Computed values

crystal & space group & system & method & remark & substitution energy E$_{sub}$ [eV] \\
\hline
monoclinic Cu$_2$CdSiS$_2$Se$_2$ & C2, No. 5 & Tl substituting for Cd (TlCd), 1 of 4 replaced & PBEsol & - & 1.1 \\
monoclinic Ag-Sn compound Ag$_2$Sn & C2/m, No. 12 & As substituting for Sn (AsSn), 1 of 12 replaced & HSE06 & doubtful: it includes the strain energy of another functional's geometry & 0.2 \\
TiNiSi-type LaPdSn & - & Ba substituting for La (BaLa), 1 of 8 replaced & PET-MAD-S 1.6 (machine-learned potential) & - & 0.7 \\
tetragonal Pt-Au-Ag-Zn compound PtAuAgZn & P4mm, No. 99 & Mn substituting for Pt (MnPt), 1 of 8 replaced & MACE-MPA-0 (machine-learned potential) & - & 0.5 \\
hexagonal LiO & P63/mmc & Fe substituting for Li (site 1 of 2), 1 in 36 & optB88-vdW & doubtful: it includes the strain energy of another functional's geometry & 2.5 \\
Ti2CoZn & P4/mmm & Au substituting for Zn, 1 in 8 & r2SCAN+rVV10 & doubtful: the cells may be in different spin or electronic states, so their differences needn't come from the stated change & -2.6 \\
Ba2NiSi3 & P-62m & Ga substituting for Si (site 1 of 2), 1 in 18 & PET-MAD-S 1.6 (machine-learned potential) & - & 0.2 \\
BaCoSi2 & Pmmn & Y substituting for Ba, 1 in 8 & PBEsol & - & -0.3 \\
monoclinic CrTi$_2$NbN$_4$ (chromium titanium niobium nitride) & P2/m, No. 10 & Mo substituting for Nb (MoNb), 1 of 4 replaced & r2SCAN & - & 1.4 \\
MoSi2-type Au$_2$Al & - & Pd substituting for Al (PdAl), 1 of 9 replaced & HSE06 & doubtful: it includes the strain energy of another functional's geometry & 0.5 \\
rhombohedral PtNi$_3$GeSi$_3$ & R3, No. 146 & Co substituting for Pt (CoPt), 1 of 4 replaced & r2SCAN & - & -0.5 \\
cubic Ce-Mn-Ni compound CeMnNi$_4$ & F$\bar{4}$3m, No. 216 & Y substituting for Ce (YCe), 1 of 4 replaced & r2SCAN & - & -0.1 \\